DFT results

Task: estimate the PBEsol result for the point defect Br_Se in a sheet of TiSSe (with 8.33% bromine) (remark: doubtful).
Answer: electron work function 5.26 eV

Task: estimate the optB86b-vdW result for Cu2SrSb2(110) surface (P4/nmm) (film 4.5 angstroms in thickness) (remark: doubtful: it includes the strain energy of another functional's geometry).
Answer: surface energy σ 0.74 J m-2